Computed values

Cs2MgI2Cl2 (space group I4/mmm), -2.25% uniaxial strain along [100]
functional: r2SCAN+D3(BJ)-ATM
energy difference ΔE with respect to the unstrained lattice: 1.311 meV atom⁻¹
uniaxial stress (tension positive): -0.517 GPa

2H-CuAlO2 (space group P6_3/mmc, No. 194), (11-20)-plane biaxial strain: -1.2%
functional: r2SCAN+D3(BJ)-ATM
energy difference ΔE with respect to the unstrained lattice: 4.664 meV atom⁻¹
average in-plane stress (tensile positive): -6.462 GPa

γ-CsPbI3 (space group Pnma, No. 62), (001)-plane biaxial strain: +1%
functional: r2SCAN meta-GGA
energy difference ΔE with respect to the unstrained lattice: 0.627 meV atom⁻¹
average in-plane stress (tensile positive): 0.208 GPa

cubic KTaO3, under uniaxial strain of +1.5% in the [110] direction, other dimensions fixed
functional: PET-OMat-S (machine-learned potential)
energy difference ΔE with respect to the unstrained lattice: 3.020 meV atom⁻¹
uniaxial stress (tension positive): 4.869 GPa

h-BN (space group P6_3/mmc, No. 194), (0001)-plane biaxial strain: +2.4%
functional: GFN1-xTB (tight binding)
energy difference ΔE with respect to the unstrained lattice: 33.33 meV atom⁻¹
average in-plane stress (tensile positive): 22.66 GPa

InGaAlN3 (space group P3m1, No. 156), (11-20)-plane biaxial strain: -3%
functional: SCAN+rVV10
energy difference ΔE with respect to the unstrained lattice: 27.30 meV atom⁻¹
average in-plane stress (tensile positive): -11.57 GPa

CdHfN2 (space group R-3m, No. 166), (0001)-plane biaxial strain: +1.6%
functional: r2SCAN+SOC
energy difference ΔE with respect to the unstrained lattice: 8.908 meV atom⁻¹
average in-plane stress (tensile positive): 6.894 GPa

Se2S (space group C2, No. 5), (010)-plane biaxial strain: -1.2%
functional: MACE-MPA-0+D3(BJ) (machine-learned potential)
energy difference ΔE with respect to the unstrained lattice: 0.926 meV atom⁻¹
average in-plane stress (tensile positive): -0.467 GPa

half-Heusler LiZnAs (space group F-43m), +2% uniaxial strain along [110], other dimensions held
functional: WC
energy difference ΔE with respect to the unstrained lattice: 2.200 meV atom⁻¹
uniaxial stress (tension positive): 2.251 GPa

rutile SnO2 (space group P4_2/mnm, No. 136), +2.4% [100] uniaxial strain
functional: rigid-ion Morse (force field)
energy difference ΔE with respect to the unstrained lattice: 3.857 meV atom⁻¹
uniaxial stress (tension positive): 4.369 GPa

super-Cmcm InSb, +2.4% [100] uniaxial strain
functional: PET-OMat-S (machine-learned potential)
remark: doubtful: it relaxed to a cell whose proportions differ from the given one's by over 8%
energy difference ΔE with respect to the unstrained lattice: 4.428 meV atom⁻¹
uniaxial stress (tension positive): 1.893 GPa

CuPt4 (space group I4/m, No. 87), +1.6% biaxial (001) strain at constant perpendicular cell length
functional: MEAM (force field)
energy difference ΔE with respect to the unstrained lattice: 11.29 meV atom⁻¹
average in-plane stress (tensile positive): 7.470 GPa